Fr4NpO5 [I4]
functional: r²SCAN+rVV10
nearest neighbours (Np–O): 2.00 Å
nearest neighbours (Fr–O): 2.99 Å

CaAg<sub>2</sub>SiS<sub>4</sub> [#23]
functional: r²SCAN
nearest neighbours (Si–S): 2.13 Å
nearest neighbours (Ag–S): 2.52 Å
nearest neighbours (Ca–S): 2.90 Å

Nb<sub>2</sub>Ir<sub>2</sub>GeSi [#6]
functional: r²SCAN
nearest neighbours (Ir–Si): 2.54 Å
nearest neighbours (Nb–Ir): 2.54 Å
nearest neighbours (Ir–Ge): 2.58 Å

Ta<sub>6</sub>W<sub>5</sub>Mn [#71]
functional: r²SCAN
nearest neighbours (Ta–W): 2.76 Å
nearest neighbours (Ta–Mn): 2.79 Å

SrAl<sub>2</sub>Ge<sub>2</sub> [#139]
functional: r²SCAN
nearest neighbours (Al–Ge): 2.58 Å
nearest neighbours (Sr–Ge): 3.39 Å

LaNiRh [#187]
functional: r²SCAN
nearest neighbours (Ni–Rh): 2.39 Å
nearest neighbours (La–Ni): 3.14 Å

CmAt<sub>2</sub> [#160]
functional: r²SCAN+rVV10
nearest neighbours (Cm–At): 3.25 Å

Na<sub>2</sub>LiPuI<sub>6</sub> [#146]
functional: r²SCAN+rVV10
nearest neighbours (Li–I): 2.96 Å
nearest neighbours (Pu–I): 3.09 Å
nearest neighbours (Na–I): 3.10 Å

Ba3As [R-3m]
functional: r²SCAN+rVV10
nearest neighbours (Ba–As): 3.23 Å
nearest neighbours (Ba–Ba): 4.42 Å

La<sub>4</sub>ZnGa<sub>2</sub> [#166]
functional: r²SCAN
nearest neighbours (La–Ga): 3.17 Å
nearest neighbours (La–Zn): 3.25 Å

SrAgGaGe2 [I-4m2]
functional: r²SCAN
nearest neighbours (Ge–Ge): 2.49 Å
nearest neighbours (Ag–Ge): 2.66 Å
nearest neighbours (Ga–Ge): 2.66 Å
nearest neighbours (Sr–Ge): 3.42 Å

NaBiGeS3 [P21/m]
functional: r²SCAN+rVV10
nearest neighbours (Ge–S): 2.33 Å
nearest neighbours (Bi–S): 2.74 Å
nearest neighbours (Na–S): 2.80 Å

RbPbTmCl6 [P312]
functional: r²SCAN+rVV10
nearest neighbours (Tm–Cl): 2.60 Å
nearest neighbours (Pb–Cl): 2.88 Å
nearest neighbours (Rb–Cl): 3.24 Å

skutterudite LaOs<sub>4</sub>P<sub>12</sub>
functional: r²SCAN
nearest neighbours (P–P): 2.31 Å
nearest neighbours (Os–P): 2.37 Å
nearest neighbours (La–P): 3.12 Å

FeTiMoO<sub>6</sub> [#102]
functional: r²SCAN+U
nearest neighbours (Mo–O): 1.89 Å
nearest neighbours (Ti–O): 1.94 Å
nearest neighbours (Fe–O): 2.07 Å

Nb<sub>3</sub>InSn [#11]
functional: r²SCAN
nearest neighbours (Nb–Nb): 2.85 Å
nearest neighbours (Nb–Sn): 2.93 Å
nearest neighbours (Nb–In): 2.95 Å

LiNpZrSe<sub>4</sub> [#74]
functional: r²SCAN+rVV10
nearest neighbours (Li–Se): 2.54 Å
nearest neighbours (Zr–Se): 2.68 Å
nearest neighbours (Np–Se): 2.89 Å

Cs<sub>2</sub>Mn(CO<sub>3</sub>)<sub>2</sub> [#166]
functional: r²SCAN+U
nearest neighbours (C–O): 1.29 Å
nearest neighbours (Mn–O): 2.21 Å
nearest neighbours (Cs–O): 2.97 Å

YbNb<sub>3</sub>O<sub>6</sub> [#182]
functional: r²SCAN
nearest neighbours (Nb–O): 2.10 Å
nearest neighbours (Yb–O): 2.30 Å

Ti<sub>8</sub>AlSb<sub>2</sub> [#12]
functional: r²SCAN
nearest neighbours (Ti–Ti): 2.72 Å
nearest neighbours (Ti–Al): 2.80 Å
nearest neighbours (Ti–Sb): 2.82 Å

Na2Ag2NpTe4 [C2/m]
functional: r²SCAN+rVV10
nearest neighbours (Ag–Te): 2.78 Å
nearest neighbours (Np–Te): 3.06 Å
nearest neighbours (Na–Te): 3.19 Å

Rb<sub>3</sub>Cl<sub>2</sub>F [#71]
functional: r²SCAN+rVV10
nearest neighbours (Rb–F): 2.86 Å
nearest neighbours (Rb–Cl): 3.18 Å

CH<sub>6</sub>F<sub>6</sub>N<sub>3</sub>P [#166]
functional: r²SCAN+rVV10
nearest neighbours (H–N): 1.01 Å
nearest neighbours (C–N): 1.33 Å
nearest neighbours (P–F): 1.62 Å

Ba<sub>3</sub>CuPtO<sub>6</sub> [#15]
functional: r²SCAN
nearest neighbours (Cu–O): 1.99 Å
nearest neighbours (Pt–O): 2.04 Å
nearest neighbours (Ba–O): 2.60 Å

MnAgAuZn [#216]
functional: r²SCAN
nearest neighbours (Ag–Zn): 2.75 Å
nearest neighbours (Mn–Ag): 2.75 Å
nearest neighbours (Mn–Au): 2.75 Å

Mg<sub>3</sub>NiRh<sub>2</sub>Zn<sub>3</sub> [#189]
functional: r²SCAN
nearest neighbours (Ni–Zn): 2.51 Å
nearest neighbours (Rh–Zn): 2.61 Å
nearest neighbours (Mg–Rh): 2.69 Å

EuNiGeH<sub>2</sub> [#194]
functional: r²SCAN
nearest neighbours (Ni–H): 1.55 Å
nearest neighbours (Ni–Ge): 2.38 Å
nearest neighbours (Eu–H): 2.46 Å

WFe<sub>4</sub>Al<sub>3</sub> [#123]
functional: r²SCAN
nearest neighbours (Fe–Al): 2.50 Å
nearest neighbours (W–Fe): 2.60 Å

Tl2SrV2O7 [R32]
functional: r²SCAN
nearest neighbours (V–O): 1.69 Å
nearest neighbours (Sr–O): 2.53 Å
nearest neighbours (Tl–O): 2.59 Å

Sc<sub>4</sub>Co<sub>2</sub>Au [#166]
functional: r²SCAN
nearest neighbours (Sc–Co): 2.66 Å
nearest neighbours (Sc–Au): 2.83 Å

Y<sub>5</sub>Sb<sub>4</sub>Se [#139]
functional: r²SCAN+rVV10
nearest neighbours (Y–Se): 2.97 Å
nearest neighbours (Y–Sb): 3.00 Å

Pd3AgGa2 [P4/mmm]
functional: r²SCAN
nearest neighbours (Pd–Ga): 2.56 Å
nearest neighbours (Pd–Ag): 2.87 Å